Compound & System & Theory & Remark & log10 of the W(110)/SiO$_{2}$ uptake rate ratio at 150 °C & log10 of the W(110)/SiO$_{2}$ uptake rate ratio at 250 °C & log10 of the W(110)/SiO$_{2}$ uptake rate ratio at 350 °C \\
\hline
bare W(110) versus amorphous SiO2 with 4.1 OH per nm² & initial uptake of HfI4 with no inhibitor, precursor at 10 Pa & transition-state theory on rev-vdW-DF2//r2SCAN+rVV10 (no better than guessing on published processes) & this method missed its lab check on sticking probabilities; first steps on ideal surfaces, not a film's selectivity; one patch of a glass that a learned potential made; the reference surface relaxed to a lower form; the slab has a lower form; this approach missed its lab check on selectivity; uptake on W(110) may be too high & 0.0 & 0.0 & 0.2 \\